Computed values

## Ba3N2 (No. 164)
r²SCAN results
cell volume per atom: 31 A^3/atom